Calculated properties

According to r²SCAN+rVV10, GeTe4 (I-42d, tetragonal) has a bulk elastic modulus of 16 GPa.
According to Meep, on r²SCAN with the gap of HSE06, SrBi4Ta2O11Te (Pmc21, orthorhombic) (gap: HSE06, wavelength: 248, period: 100, width: 30, height: 150) has a WGP ER (λ = 248 nm) of 44.1 dB and a wire-grid transmittance T at λ = 248 nm of 42 %.
According to Boltzmann equation in the hybrid HSE06, GeB2Te (I-42d, tetragonal) (temperature: 300) has an average lattice thermal conductivity at 300 K (HSE06) of 88.7 W/(m·K), a smallest eigenvalue of κ_lat (HSE06, phonon BTE, T = 300 K) of 88.43 W/(m·K), an anisotropy factor κ_lat(max)/κ_lat(min) at T = 300 K from the BTE with the HSE06 hybrid functional of 1.01, an average phonon linewidth-to-frequency ratio at 300 K from the Boltzmann transport equation with HSE06 of 0.07 % and a κ_C/(κ_P + κ_C) at 300 K (phonon BTE, HSE06) of 0.21 %.
According to HSE06, ordered Mg0.5Hg0.5S (R-3m, rhombohedral) has a ΔH_f of -0.9 eV atom⁻¹.